compound & symmetry & system & theory & result \\
\hline
SrPb5Te6 & C2/m & +1.5% biaxial strain in the (010) plane & PET-MAD-S 1.6 (machine-learned potential) & energy relative to the unstrained cell 3.470 meV/atom; mean in-plane stress, positive in tension 1.009 GPa \\
w-BN & P6$_{3}$mc & -2.4% uniaxial strain along [11-20] & DFT (PBEsol) & energy relative to the unstrained cell 10.40 meV/atom; uniaxial stress, positive in tension -23.98 GPa \\
B$_{2}$S$_{6}$SnTi & R$\bar{3}$ & +0.5% biaxial strain in the (0001) plane & DFT (PBEsol) & energy relative to the unstrained cell 0.334 meV/atom; mean in-plane stress, positive in tension 0.550 GPa \\
RhTi$_{2}$ & I4/mmm & -3.6% biaxial strain in the (001) plane & PET-OMAD-S (machine-learned potential) & energy relative to the unstrained cell 25.84 meV/atom; mean in-plane stress, positive in tension -7.279 GPa \\